At the r²SCAN level, CaNbIr (P4/nmm) shows a D(E<sub>F</sub>) of 0.70 per eV per atom.
At the r²SCAN level, CaRh2Si2 (I4/mmm) shows a D(E<sub>F</sub>) of 0.28 per eV per atom.